Computed values

Compound, Space group, Case, Theory, Remark, Result, measured
SrMgPd2Ga, I-4m2, -, DFT-PBEsol, -, formation energy -0.62 eV per atom, -
Ge₂N₂O, No. 36, +0.8% (001) biaxial strain, DFT (r2SCAN), -, lowest optical phonon at the zone centre (negative if imaginary) 144.4 cm⁻¹; mean electronic relative permittivity 3.829; long-wavelength refractive index (mean over directions) 1.957, "Ge2N2O (phase not stated): refractive index 1.8 (film, GeO2 layer nitrided by long ammonia anneal)"
GaAg₂BO₄, No. 82, +0.75% (001) biaxial strain, N12-SX, -, theoretical band gap 1.97 eV, -
Si₃C, No. 164, -, DFT (r2SCAN), -, volume 14.7 Å³ per atom, -
HfZrS3Te, P3m1, -, r2SCAN+rVV10, -, density 5.510 g/cm³; mean distance to the nearest neighbour 2.609 Å; lattice constant a 3.721 Å; lattice constant c 12.40 Å; mean distance from the Zr site to its 3 nearest neighbours 2.533 Å, -
Al₂HgSe₄, No. 111, -, DFT-PBEsol, without LO-TO splitting, highest zone-center phonon frequency 390 cm⁻¹, -
AlIn3S6, Cm, -, hybrid DFT (HSE06), -, density 3.197 g/cm³; mean distance to the nearest neighbour 2.337 Å; lattice constant a 12.99 Å; lattice constant b 7.306 Å; lattice constant c 7.051 Å; β of the conventional cell 118.9 °, -
HgSrC₂O₆, No. 148, -, MACE-MPA-0 (machine-learned potential), -, volume 13.9 Å³ per atom, -